Simulation summary

MS1 run on KNaSiF6 (P312) finished: enthalpy of formation = -3.1 eV per atom
TPSS run on HfMo3Se2Te6 (P3m1) (remark: doubtful: it includes the strain energy of another functional's geometry) finished: enthalpy of formation = -0.5 eV per atom